Computed values

We ran r²SCAN on neutral Va_{Se} (site 1 of 2) in calcium magnesium selenide (CaMg5Se6) (C2/m, #12) (supercell of 36 atoms) and found that its calculated maximum bandgap in the neighbourhood of the Fermi energy is 1.392 eV and its calculated HOMO-LUMO gap is 1.392 eV.